crystal & case & method & remark & result \\
\hline
reaction MoCpCl2* → MoCl2* + (Cp)* on Mo(110) & - & harmonic transition-state theory on RPBE//rev-vdW-DF2 & only an estimate, as no saddle converged & base-10 logarithm of the forward reaction rate constant in s⁻¹ at 200 °C 1.1; base-10 logarithm of the forward reaction rate constant in s⁻¹ at 300 °C 3.0; base-10 logarithm of the forward reaction rate constant in s⁻¹ at 400 °C 4.3; log₁₀(k_−1/s⁻¹), reverse step, per site with θ = 1 for each reacting adsorbate, T = 300 °C -0.5 \\
the reaction Ru(dmbd)(CO)3* → Ru(dmbd)(CO)2* + CO* on Ru(0001) precovered with 3.8 NH per nm² & 1.59 nm² cell, dmbd: 2,3-dimethylbutadiene & harmonic transition-state theory on RPBE//rev-vdW-DF2 & may be too fast, as any rise to the separated fragments isn't counted & base-10 logarithm of the forward reaction rate constant in s⁻¹ at 200 °C 11.3; base-10 logarithm of the forward reaction rate constant in s⁻¹ at 300 °C 11.6; base-10 logarithm of the forward reaction rate constant in s⁻¹ at 400 °C 11.9; log10 of the unblocked reaction probability per gas-surface encounter at 300 °C (no blocking by the layer) -8.2 \\